Simulation summary

formula & space group & theory & wavelength (dip in reflectance) [nm] & reflectance (dip in reflectance) [%] \\
\hline
HgSbAs & No. 160 & r2SCAN+rVV10 & 400 & 51 \\